Simulation summary

Q: What does LAK on r2SCAN geometries give for an O atom (bonded to 1 In, 1 Ga and 2 Zn; 2.91 Å from the defect) at an O vacancy holding one H (charge +1; as H on metal; the missing O was bonded to 1 Ga and 2 Zn; nearest metals Ga at 1.8 Å, Zn at 2.1 Å, Zn at 2.8 Å, In at 3.1 Å and Ga at 3.7 Å) in a-InGaZnO$_{4}$ at a low density of 4.75 g/cm³ (remark: such values missed their lab check; a learned potential made the glass)?
A: The ¹⁷O NMR quadrupolar coupling parameter C_Q is 1.46 MHz.